Computed values

## GaIn2Sb3 (No. 8), Sb-site Te (TeSb) (next to 2 Ga and 2 In), 1 in every 15 substituted
rev-vdW-DF2 results
remark: doubtful: it includes the strain energy of another functional's geometry
substitution energy: -0.2 eV

## GaIn3P4 (No. 38), Ga-site Al (AlGa), 1 in every 4 substituted
PBEsol results
substitution energy: -0.4 eV

## Hf3S7SeZr (No. 1), Hf-site vanadium (site 2 of 3), 1 in every 6 substituted
PET-OMat-S (machine-learned potential) results
remark: doubtful: it includes the strain energy of another functional's geometry
substitution energy: 3.0 eV

## MgSiTe3 (No. 160), Si-site Bi (BiSi), 1 in every 7 substituted
rVV10 results
substitution energy: -0.4 eV

## SSeZr (No. 156), Se-site I (ISe), 1 in every 9 substituted
LDA results
remark: doubtful: it includes the strain energy of another functional's geometry
substitution energy: -0.2 eV

## AlCuNi (No. 156), Ni-site Pt (PtNi), 1 in every 9 substituted
r²SCAN+rVV10 results
remark: doubtful: it includes the strain energy of another functional's geometry
substitution energy: -0.9 eV

## AlAs2Ga2Sb (No. 156), As-site Si (SiAs) (next to 3 Al and 1 Ga), 1 in every 8 substituted
PBEsol results
substitution energy: 1.3 eV

## AlGaN2 (No. 156), Al-site Si (SiAl) (site 2 of 3), 1 in every 12 substituted
MACE-MPA-0 (machine-learned potential) results
substitution energy: 1.0 eV

## C4Ti2VZr (No. 47), vanadium-site Mn (Mn_V), 1 in every 4 substituted
MACE-MPA-0 (machine-learned potential) results
substitution energy: 1.9 eV

## inverse spinel dicadmium stannate (No. 74), O-site F (FO) (next to 3 Cd and 1 Sn), 1 in every 16 substituted
PBEsol results
remark: doubtful: it includes the strain energy of another functional's geometry
substitution energy: -0.8 eV

## MgZn3O4 (R-3m), N substituting for O (next to 6 Zn), 1 in 16
r²SCAN results
remark: doubtful: it includes the strain energy of another functional's geometry
substitution energy: 4.7 eV

## CN3Zr4 (No. 10), N-site Cl (ClN) (site 1 of 3), 1 in every 12 substituted
r²SCAN results
substitution energy: 3.0 eV

## Al2In2P3Sb (No. 6), P-site As (AsP) (site 2 of 3), 1 in every 12 substituted
PBE results
remark: doubtful: it includes the strain energy of another functional's geometry
substitution energy: 0.0 eV

## S2Se2TaW (No. 187), S-site Br (BrS), 1 in every 8 substituted
RPBE results
remark: doubtful: it includes the strain energy of another functional's geometry
substitution energy: 1.6 eV

## GeO8Si2Sn (No. 6), Sn-site Bi (BiSn), 1 in every 4 substituted
SevenNet-0 (machine-learned potential) results
substitution energy: 3.4 eV

## GeMo3Si5 (No. 42), Si-site Al (AlSi) (next to 3 Ge, 5 Mo and 2 Si), 1 in every 15 substituted
r²SCAN results
substitution energy: 0.0 eV

## zinc-blende beryllium selenide (No. 216), Se-site Te (TeSe), 1 in every 27 substituted
optB86b-vdW results
remark: doubtful: it includes the strain energy of another functional's geometry
substitution energy: 1.2 eV

## MoSi8W3 (No. 10), W-site Hf (HfW) (site 1 of 2), 1 in every 6 substituted
PBEsol results
substitution energy: 0.4 eV

## Ba2BrClF2 (No. 99), Cl-site O (OCl), 1 in every 4 substituted
r²SCAN results
remark: doubtful: it includes the strain energy of another functional's geometry
substitution energy: 2.7 eV

## Sb2Se2Te (R-3m), Ge substituting for Sb, under +3% of biaxial strain in the (0001) plane (on the ordered crystal's own axes), 1 in 14
PBE+D3 results
remark: doubtful: it includes the strain energy of another functional's geometry
substitution energy: 0.2 eV

## Ba2NbO6Ti (No. 123), Ti-site Sb (SbTi), 1 in every 4 substituted
PET-OMat-S (machine-learned potential) results
substitution energy: 5.7 eV

## beta-bismuth(I) iodide, I-site S (SI) (site 1 of 2), 1 in every 12 substituted
PET-OMat-S (machine-learned potential) results
remark: doubtful: it includes the strain energy of another functional's geometry
substitution energy: 0.6 eV

## Cd2SeTe (No. 160), Se-site P (PSe), 1 in every 7 substituted
PBEsol results
substitution energy: 1.7 eV

## half-Heusler GePtTi (No. 216), Pt-site Co (CoPt), 1 in every 8 substituted
PET-OMat-S (machine-learned potential) results
substitution energy: 0.7 eV

## GeSiTa2 (No. 44), Si-site Bi (BiSi), 1 in every 8 substituted
PBE results
substitution energy: 2.6 eV

## AlAs6Ga5 (No. 156), Ga-site Ge (GeGa) (site 1 of 5), 1 in every 15 substituted
SevenNet-0 (machine-learned potential) results
substitution energy: 0.7 eV

## rock-salt hafnium(III) nitride, N-site C (CN), 1 in every 16 substituted
WC results
remark: doubtful: it includes the strain energy of another functional's geometry
substitution energy: 1.6 eV

## magnesium chromite (No. 141), O-site N (NO), 1 in every 16 substituted
r²SCAN results
substitution energy: 4.2 eV

## tantalum digermanide (No. 153), Ge-site As (AsGe), 1 in every 18 substituted
r²SCAN results
remark: doubtful: it includes the strain energy of another functional's geometry
substitution energy: 0.1 eV

## 1T-HfSe2 (P-3m1), Nb substituting for Hf, 1 in 9
LDA results
remark: doubtful: it includes the strain energy of another functional's geometry
substitution energy: 1.8 eV

## AuSn4 (No. 15), Sn-site Sb (SbSn), 1 in every 24 substituted
PET-OMat-S (machine-learned potential) results
substitution energy: 0.2 eV

## GeO8SiSn2 (No. 12), Sn-site Bi (BiSn), 1 in every 6 substituted
LDA results
substitution energy: 3.5 eV